Q: What does ωB97M-V//ωB97X-D3(BJ) give for the gas-phase dissociative ionization e⁻ + LaCp2(SH) → LaCp(SH) + Cp⁺ + 2 e⁻ (remark: not checked against measurements)?
A: The 0 K thermochemical limit for the reaction is 12.89 eV.

Q: What does CCSD(T)//ωB97X-D3(BJ) give for the gas-phase dissociative electron attachment e⁻ + Hnacnac → CH3NC(CH3)CHCCH3⁻ + NHMe (parent molecule: N,N'-dimethyl-2,4-pentanediimine (enamine)) (remark: not checked against measurements)?
A: The 0 K thermochemical limit for the reaction is 3.13 eV.

Q: What does r²SCAN-D4//ωB97X-D3(BJ) give for the gas-phase DEA channel Sc(OAc)3 + e⁻ → Sc(OAc)2 + OAc⁻ (remark: not checked against measurements)?
A: The 0 K thermochemical limit for the reaction is 2.60 eV.

Task: estimate the PBE0-D3(BJ)//ωB97X-D3(BJ) result for the gas-phase dissociative electron attachment e⁻ + IrCp(CO)(thf) → IrCp(thf)⁻ (as loosely held pieces) + CO (thf: tetrahydrofuran) (remark: not checked against measurements; a ground state's spin is unsure).
Answer: 0 K thermochemical limit for the reaction 2.75 eV

Task: estimate the B2GP-PLYP-D3(BJ)//ωB97X-D3(BJ) result for the gas-phase dissociative ionization e⁻ + In(NH2)(NHtBu)2 → In(NHtBu)2 + NH2⁺ + 2 e⁻ (remark: not checked against measurements).
Answer: 0 K thermochemical limit for the reaction 14.07 eV

Q: What does CCSD(T)//ωB97X-D3(BJ) give for the gas-phase dissociative electron attachment e⁻ + Sn(allyl)Me3 → SnMe3⁻ + allyl (remark: not checked against measurements)?
A: The 0 K thermochemical limit for the reaction is 0.80 eV.

Task: estimate the ωB97M-V//ωB97X-D3(BJ) result for the gas-phase ion-pair formation e⁻ + ScEt2(NH2) → ScEt(NH2)⁺ (rearranged) + C2H5⁻ + e⁻ (remark: not checked against measurements).
Answer: 0 K thermochemical limit for the reaction 8.58 eV

Task: estimate the r²SCAN-D4//ωB97X-D3(BJ) result for the gas-phase ion-pair formation e⁻ + NbPhCl4 → NbPhCl3⁺ + Cl⁻ + e⁻ (remark: not checked against measurements).
Answer: 0 K thermochemical limit for the reaction 6.61 eV

Q: What does B2GP-PLYP-D3(BJ)//ωB97X-D3(BJ) give for the gas-phase dissociative ionization e⁻ + NiH(iPr-amd) → NiH⁺ + iPr-amd + 2 e⁻ (iPr-amd: N,N'-diisopropylacetamidinato) (remark: not checked against measurements)?
A: The 0 K thermochemical limit for the reaction is 11.70 eV.

Task: estimate the ωB97M-V//ωB97X-D3(BJ) result for the gas-phase ion-pair formation e⁻ + TeMe(NiPr2) → Te(NiPr2)⁺ + CH3⁻ + e⁻ (remark: not checked against measurements; a ground state's spin is unsure; spin-contaminated).
Answer: 0 K thermochemical limit for the reaction 9.17 eV

Q: What does ωB97M-V//ωB97X-D3(BJ) give for the gas-phase dissociative ionization e⁻ + SbMe2Ph → SbMePh + CH3⁺ + 2 e⁻ (remark: not checked against measurements)?
A: The 0 K thermochemical limit for the reaction is 12.21 eV.

Q: What does B2GP-PLYP-D3(BJ)//ωB97X-D3(BJ) give for the gas-phase dissociative ionization e⁻ + Ti(GeH3)(NMe2)3 → Ti(NMe2)3 + GeH3⁺ + 2 e⁻ (remark: not checked against measurements)?
A: The 0 K thermochemical limit for the reaction is 10.74 eV.

Q: What does CCSD(T)//ωB97X-D3(BJ) give for the gas-phase dissociative electron attachment e⁻ + SnMe2(iPr) → SnMe(iPr) + CH3⁻ (remark: not checked against measurements)?
A: The 0 K thermochemical limit for the reaction is 1.65 eV.

Q: What does ωB97M-V//ωB97X-D3(BJ) give for the gas-phase dissociative electron attachment e⁻ + Co(EtCp)F → CoF⁻ + EtCp (remark: not checked against measurements)?
A: The 0 K thermochemical limit for the reaction is 2.07 eV.

Q: What does CCSD(T)//ωB97X-D3(BJ) give for the gas-phase dipolar dissociation e⁻ + Mo(CO)3(NH3) → Mo(CO)3⁻ + NH3⁺ + e⁻ (remark: not checked against measurements)?
A: The 0 K thermochemical limit for the reaction is 10.11 eV.

Q: What does r²SCAN-D4//ωB97X-D3(BJ) give for the gas-phase dissociative electron attachment e⁻ + TiPh(OMe)3 → TiPh(OMe)2 + OCH3⁻ (remark: not checked against measurements)?
A: The 0 K thermochemical limit for the reaction is 2.96 eV.

Q: What does ωB97M-V//ωB97X-D3(BJ) give for the gas-phase dissociative electron attachment e⁻ + PdF(hfac) → Pd(hfac)⁻ + F (hfac: hexafluoroacetylacetonato) (remark: not checked against measurements)?
A: The 0 K thermochemical limit for the reaction is 1.29 eV.

Q: What does ωB97M-V//ωB97X-D3(BJ) give for the gas-phase dissociative electron attachment e⁻ + TeCl(NiPr2) → TeCl + NiPr2⁻ (remark: not checked against measurements)?
A: The 0 K thermochemical limit for the reaction is 1.22 eV.

Q: What does r²SCAN-D4//ωB97X-D3(BJ) give for the gas-phase dissociative ionization e⁻ + Bi(NMe2)3 → Bi(NMe2)2 + NMe2⁺ (rearranged) + 2 e⁻ (remark: not checked against measurements)?
A: The 0 K thermochemical limit for the reaction is 7.71 eV.

Q: What does CCSD(T)//ωB97X-D3(BJ) give for the gas-phase dissociative electron attachment e⁻ + TeCl(NiPr2) → Te(NiPr2) + Cl⁻ (remark: not checked against measurements)?
A: The 0 K thermochemical limit for the reaction is -0.80 eV.

Task: estimate the ωB97M-V//ωB97X-D3(BJ) result for the gas-phase dissociative electron attachment e⁻ + V(O)Et3 → VEt3 + O⁻ (remark: not checked against measurements).
Answer: 0 K thermochemical limit for the reaction 4.74 eV

Q: What does CCSD(T)//ωB97X-D3(BJ) give for the gas-phase dissociative electron attachment e⁻ + TaCl3(OMe) → TaCl3 + OCH3⁻ (remark: not checked against measurements; a ground state's spin is unsure)?
A: The 0 K thermochemical limit for the reaction is 2.98 eV.

Task: estimate the CCSD(T)//ωB97X-D3(BJ) result for Ru(allyl)(CO)2 + e⁻ → Ru(CO)2 + C3H5⁻ (gas phase) (remark: not checked against measurements).
Answer: 0 K thermochemical limit for the reaction 2.65 eV

Q: What does PBE0-D3(BJ)//ωB97X-D3(BJ) give for the gas-phase dissociative ionization e⁻ + VO(OEt)3 → V(OEt)3⁺ + O + 2 e⁻ (remark: not checked against measurements)?
A: The 0 K thermochemical limit for the reaction is 12.31 eV.

Task: estimate the PBE0-D3(BJ)//ωB97X-D3(BJ) result for the fragmentation of an isolated Fe(CO)4(PF3) molecule into Fe(CO)4⁻ and PF3 upon electron attachment (remark: not checked against measurements; the double hybrid and the other functionals disagree).
Answer: 0 K thermochemical limit for the reaction -0.64 eV

Q: What does ωB97M-V//ωB97X-D3(BJ) give for the gas-phase dissociative ionization e⁻ + BMe2(Me-amd) → BMe2⁺ + Me-amd + 2 e⁻ (Me-amd: N,N'-dimethylacetamidinato) (remark: not checked against measurements)?
A: The 0 K thermochemical limit for the reaction is 11.02 eV.

Q: What does CCSD(T)//ωB97X-D3(BJ) give for the gas-phase dissociative electron attachment e⁻ + La(tBu)Cl2 → LaCl2⁻ + tBu (remark: not checked against measurements)?
A: The 0 K thermochemical limit for the reaction is 1.14 eV.

Task: estimate the r²SCAN-D4//ωB97X-D3(BJ) result for the gas-phase ion-pair formation e⁻ + W(CO)5(SMe2) → W(CO)4(SMe2)⁻ + CO⁺ + e⁻ (remark: not checked against measurements).
Answer: 0 K thermochemical limit for the reaction 14.17 eV

Task: estimate the PBE0-D3(BJ)//ωB97X-D3(BJ) result for the gas-phase ion-pair formation e⁻ + Mn(EtCp)(OH) → Mn(EtCp)⁺ + OH⁻ + e⁻ (remark: not checked against measurements).
Answer: 0 K thermochemical limit for the reaction 9.00 eV

Q: What does CCSD(T)//ωB97X-D3(BJ) give for the gas-phase ion-pair formation e⁻ + Te(OH)(OtBu) → Te(OH)⁻ + OtBu⁺ (rearranged) + e⁻ (remark: not checked against measurements)?
A: The 0 K thermochemical limit for the reaction is 6.68 eV.

Q: What does B2GP-PLYP-D3(BJ)//ωB97X-D3(BJ) give for the gas-phase ionizing electron–TaF4(NiPr2) collision yielding F + TaF3(NiPr2)⁺ + 2e with the ion in a rearranged structure (remark: not checked against measurements)?
A: The 0 K thermochemical limit for the reaction is 12.04 eV.

Task: estimate the B2GP-PLYP-D3(BJ)//ωB97X-D3(BJ) result for the gas-phase ion-pair formation e⁻ + SeCl(OSiMe3) → SeCl⁻ + OSiMe3⁺ (rearranged) + e⁻ (remark: not checked against measurements).
Answer: 0 K thermochemical limit for the reaction 6.43 eV